Computed values

Calculations on Ru(CH3C(O)CHC(CH2)O)(acac)(CO)2 adsorbed on Ru(0001) precovered with 15.7 Si per nm² (1.59 nm² cell, acac: acetylacetonate) with r²SCAN+rVV10//rev-vdW-DF2 (remark: the same calculation in rev-vdW-DF2 missed its lab check on clean surfaces; an adsorbed state may be short-lived; the search may have missed a lower arrangement of the layer; the clean surface was searched harder than the layer) yield a change in adsorption energy from the clean surface (positive if weaker) of 1.19 eV.

With RPBE//rev-vdW-DF2, we obtain for MoCl4/Mo3Si(110) (Si termination, N(CH3)2 precoverage 3.7 nm⁻²) (slab cell with a surface area of 1.35 nm²) (remark: the same calculation in rev-vdW-DF2 missed its lab check on clean surfaces; the layer rearranges into a higher form than its reference, and a lower one may exist; it may split as it lands; the search may have missed a lower arrangement of the layer) a change in adsorption energy from the clean surface (positive if weaker) of 1.29 eV.

With rev-vdW-DF2, we obtain for Rh(Me-amd)(CO)2 adsorbed on Rh(111) precovered with 6.4 CH3 per nm² (1.57 nm² cell, Me-amd: N,N'-dimethylacetamidinate) (remark: this method missed its lab check on clean surfaces; a ligand is bound by another atom than usual) a change in adsorption energy from the clean surface (positive if weaker) of 1.06 eV.

With RPBE//rev-vdW-DF2, we obtain for MoO2I2 adsorbed on Mo(110) with a precoverage of 10.7 CO nm⁻² (slab cell with a surface area of 1.12 nm²) (remark: the same calculation in rev-vdW-DF2 missed its lab check on clean surfaces; the layer rearranges into a higher form than its reference, and a lower one may exist; it may split as it lands) a change in adsorption energy from the clean surface (positive if weaker) of 6.10 eV.

With r²SCAN+rVV10//rev-vdW-DF2, we obtain for Ir(MeCp)(chd) adsorbed on Ir(211) precovered with 7.7 NH per nm² (1.82 nm² cell, chd: 1,3-cyclohexadiene) (remark: the same calculation in rev-vdW-DF2 missed its lab check on clean surfaces; an adsorbate's ring lies on the surface, and has nearly left its metal; an adsorbed state may be short-lived; it binds differently on the clean surface) a change in adsorption energy from the clean surface (positive if weaker) of 3.24 eV.

Calculations on NbBr5 adsorbed on I-precovered (5.2 nm⁻²) Si-terminated NbSi2(10-12) (slab cell with a surface area of 1.53 nm²) with rev-vdW-DF2 (remark: this method missed its lab check on clean surfaces; an adsorbed state may be short-lived; it may split as it lands; it binds differently on the clean surface) yield a change in adsorption energy from the clean surface (positive if weaker) of 2.01 eV.